DFT results

Compound & Case & Functional & Remark & Log10 of the equilibrium fractional coverage by the intact molecule, ignoring reactions (400 °C) \\
\hline
a-SiO2 with an OH site density of 4.1 sites/nm² & MoCl5 adsorbed on a full inhibitor layer of trimethoxy(phenyl)silane (bound by SiPh(OMe)3 + H* → SiC8H11O2* + CH4O; 2.1 per nm²), supercell area 1.45 nm², p_gas = 10 Pa & transition-state theory on HSE06-D3(BJ)//r2SCAN+rVV10 & not checked against measurements; one patch of a glass that a learned potential made; the slab has a lower form; with estimated vibrations & -7.5 \\